DFT results

| Formula | Space group | Case | Theory | Work function φ [eV] | experiment |
|---|---|---|---|---|---|
| tetragonal WSi₂ (100) surface | I4/mmm | 6.5 Å film | optB88-vdW | 4.88 | WSi2 (I4/mmm): work function 4.62 eV |
| Ga3Sn | - | (010) film, about 8 Å thick (on the ordered crystal's own axes) | GGA-PBEsol | 4.33 | - |